a bilayer of GaSe-type GaInSe2 (Se-Ga-In-Se from the bottom) on ZrSe2 in AbC BaaB stacking (stacking sequence read from the bottom up, capital letters denote anions, lattice-matched by strain) was studied in optB86b-vdW (remark: not checked against measurements), where its Δφ (electrostatic potential in vacuum, above minus below) equals -306.4 mV, its rigid-layer shear (C) mode frequency equals 11.5 cm-1 and its layer-breathing phonon frequency with the layers treated as rigid equals 26.9 cm-1.
Ni/Si-terminated NiSi(111) precovered with 1.9 (EtCp) per nm², with SiH₃ adsorbed (simulation cell of 1.54 nm² in the surface plane) was studied in rev-vdW-DF2 (remark: this method missed its lab check on clean surfaces), where its formation energy ΔEf with respect to gaseous SiH₄ and H₂ equals -0.86 eV.
The P_Si-P_Si complex in disilicon dinitride oxide (Cmc2₁) (lowest-energy configuration for each charge state) was studied in HSE06 (remark: the pair may not be bound; not checked against measurements), where its ε(+2/0) − E_VBM at ΔV/V = -1.5% (hydrostatic) equals 3.382 eV, its ε(+2/0) − E_VBM at ΔV/V = +1.5% (hydrostatic) equals 3.206 eV, its defect level E(+2/0) − Ev, (001) biaxial strain of -2% equals 3.586 eV, its defect level E(+2/0) − Ev, (001) biaxial strain of +2% equals 3.052 eV, its ε(+2/0) − E_VBM under [100] uniaxial stress at -1% strain equals 3.319 eV and its ε(+2/0) − E_VBM under [100] uniaxial stress at +1% strain equals 3.257 eV.
Within transition-state theory on PBEsol, an adsorbed Cu monomer at a type-B step (triangular microfacet) on Pd(111) (remark: the same calculation in r2SCAN+rVV10 missed its lab check on barriers; the program warned about an electronic state; the prefactor is assumed, and may be tenfold off) is found to have a single-path rate of adatom descent at the step via atomic exchange at 25 °C of 2.6e+06 s⁻¹, a single-path rate of adatom descent at the step via atomic exchange at 100 °C of 4e+07 s⁻¹, a single-path rate of adatom descent at the step via atomic exchange at 250 °C of 9.1e+08 s⁻¹ and a single-path rate of adatom descent at the step via atomic exchange at 400 °C of 5.2e+09 s⁻¹.